Calculated properties

crystal, space group, case, functional, remark, result
Cu, Fm-3m, "cleavage through a sheet of Ag on Cu sites in the (111) plane, 6.03 Ag per nm² or 1 per 3 primitive cells of the plane, neutral cell, cut between atomic planes 2.06 Å apart, with Ag in the crystal before cleaving", r2SCAN, -, net Bader charge of silver -0.18 e; shortest silver-copper distance 2.527 Å; dilation normal to the plane of the sheet 0.21 Å
monoclinic zirconia, P21/c, "Ag_Zr defect, charge +1, atom: Ag with 6 O at 1.98 to 2.14 Å, part of the defect", r2SCAN, "metastable, as the same atoms form a lower defect; the ground state's spin is unsure", ground-state Bader charge of Ag 1.47 e
interstitial Ag in amorphous Ru50Ti50, -, "relaxation started from the biggest holes in the network, averaged over sites", r2SCAN, a learned potential made the glass, Bader charge of Ag at its equilibrium site -0.76 e; Bader volume of Ag at rest 18.6 Å3; m_Ag at the local minimum 0 μ_B; nearest-neighbor distance of Ag in the relaxed structure 2.58 Å
interstitial Ag in amorphous Al3O3N, -, "charge: +1, configurational average over supercells", r2SCAN, a learned potential made the glass, Bader charge of Ag at the highest-energy point of the migration path 0.51 e; M_tot (migration transition state) 0.0 μ_B; nearest-neighbour distance of Ag at the migration saddle point 2.15 Å; network deformation energy of the glass in the activated state of the diffusion hop 2.47 eV
extra silver atom in organosilicate glass (SiCOH) with one methyl group per three Si, -, "charge: +1, configurational average over supercells", r2SCAN, the glass is a bond-switching model, Bader net charge q_B of Ag at the initial site of the migration path 0.73 e; net spin moment at the initial site of the migration path 0.0 μ_B; first-neighbor distance of Ag at the starting point of the migration path 2.34 Å; strain energy of the glass in the initial state of migration 0.37 eV
an extra Ag atom in amorphous La2Si2O7, -, "charge 0, mean over cells' lowest sites", r2SCAN, a learned potential made the glass, Q_B(Ag) 0.14 e; total spin magnetic moment 1 μ_B
vanadium nitride, P-6m2, interstitial silver diffusion, r2SCAN, -, Bader charge of Ag in the lowest-energy configuration 0.35 e; local magnetic moment on Ag in the most stable configuration 0 μ_B; defect relaxation volume in the ground state 24.6 Å3; shortest Ag–N interatomic distance in the most stable configuration 1.98 Å; shortest Ag–V interatomic distance in the most stable configuration 2.18 Å
interstitial Ag in amorphous GeSe, -, "charge state -1, averaged over the lowest-energy site in each cell", r2SCAN, a learned potential made the glass, Q_B(Ag) 0.23 e; total spin magnetic moment 0.0 μ_B